Calculations on Co1 Mn1 Ti1 V1 (#99) with DFT-r2SCAN yield an interband imaginary permittivity ε″ at 0.5 eV of 37, an interband imaginary permittivity ε″ at 0.75 eV of 26, an interband imaginary permittivity ε″ at 1 eV of 20, an interband imaginary permittivity ε″ at 1.25 eV of 20, an interband imaginary permittivity ε″ at 1.5 eV of 27 and an interband imaginary permittivity ε″ at 2 eV of 38.